Crystal, Space group, Functional, Result
Sr2Ca2Cu3GaO9, Ima2, r²SCAN, unsigned quadrupole coupling constant (QCC) of Ca 1.69 MHz; Ca NQR frequency ν_NQR (highest line) 0.361 MHz; EFG V_zz (Ga) -9.00 ×10²¹ V/m²; Ga quadrupolar asymmetry parameter η_Q 0.37; unsigned quadrupole coupling constant (QCC) of Ga 37.2 MHz; Ga NQR frequency ν_NQR (highest line) 19.0 MHz
V2Ni2Ga, Cmmm, r²SCAN, unsigned quadrupole coupling constant (QCC) of Ni 7.85 MHz; Ni NQR frequency ν_NQR (highest line) 3.99 MHz; EFG V_zz (Ga) 6.96 ×10²¹ V/m²; Ga quadrupolar asymmetry parameter η_Q 0.29; unsigned quadrupole coupling constant (QCC) of Ga 28.8 MHz; Ga NQR frequency ν_NQR (highest line) 14.6 MHz
BaGeS2, Pmc2_1, r²SCAN+rVV10, unsigned quadrupole coupling constant (QCC) of Ge 79.0 MHz; Ge NQR frequency ν_NQR (highest line) 13.2 MHz
SrMgAl2Ge2, P-3m1, r²SCAN, unsigned quadrupole coupling constant (QCC) of Mg 2.77 MHz; Mg NQR frequency ν_NQR (highest line) 0.831 MHz; EFG V_zz (Al) 0.23 ×10²¹ V/m²; Al quadrupolar asymmetry parameter η_Q 0.00; unsigned quadrupole coupling constant (QCC) of Al 0.810 MHz; Al NQR frequency ν_NQR (highest line) 0.243 MHz
quadruple perovskite SrCu3Fe4O12, Im-3, r²SCAN+U, unsigned quadrupole coupling constant (QCC) of O 6.69 MHz; O NQR frequency ν_NQR (highest line) 1.95 MHz
finnemanite (Pb5As3O9Cl), -, r²SCAN, unsigned quadrupole coupling constant (QCC) of Cl 1.67 MHz; Cl NQR frequency ν_NQR (highest line) 0.834 MHz
Sc3Mn2PdGe3, Amm2, r²SCAN, unsigned quadrupole coupling constant (QCC) of Pd 2.70 MHz; Pd NQR frequency ν_NQR (highest line) 0.804 MHz
MoNiAs2, P6_3/mmc, r²SCAN, unsigned quadrupole coupling constant (QCC) of Ni 5.50 MHz; Ni NQR frequency ν_NQR (highest line) 2.75 MHz; EFG V_zz (As) 2.61 ×10²¹ V/m²; As quadrupolar asymmetry parameter η_Q 0.00; unsigned quadrupole coupling constant (QCC) of As 19.6 MHz; As NQR frequency ν_NQR (highest line) 9.82 MHz
Ba2Ag4GaSn3, P-4m2, r²SCAN, unsigned quadrupole coupling constant (QCC) of Ga 17.4 MHz; Ga NQR frequency ν_NQR (highest line) 8.68 MHz
BiGa2S4, P4/nnc, r²SCAN, unsigned quadrupole coupling constant (QCC) of S 10.5 MHz; S NQR frequency ν_NQR (highest line) 5.43 MHz
LiLa2PtO6, P2_1/c, r²SCAN, unsigned quadrupole coupling constant (QCC) of La 46.3 MHz; La NQR frequency ν_NQR (highest line) 9.41 MHz
CsRu2O8, R-3m, r²SCAN, unsigned quadrupole coupling constant (QCC) of Ru 24.7 MHz; Ru NQR frequency ν_NQR (highest line) 7.40 MHz